Compound  Case  Functional  Remark  Result
N vacancy near the interface of Si3N4 on the polar faces of Al0.25Ga0.75N  N-face (000-1) Al0.25Ga0.75N/a-Si3N4 interface 2, site 5.3 Å into the Si3N4, bonded to 3 Si  TASK  one site in one model; a metastable level in HSE06; includes a wider rearrangement of the stack; not converged with the cell's size; the same calculation in HSE06 missed its lab check  E(+3/+2) − EV, with EV of Al0.25Ga0.75N 1.80 eV
an O vacancy near the interface of Al2O3 on Al0.25Ga0.75N(0001)  1.1 Å into the amorphous Al2O3 from interface 2, the N face, (000-1), of Al0.25Ga0.75N against Al2O3, at a site bonded to 3 Al  HISS  one site in one model; the glass itself may hold the carrier; the defect moves or rebonds away from this site; the same calculation in HSE06 missed its lab check  E(0/-1) − EV, with EV of Al0.25Ga0.75N 4.50 eV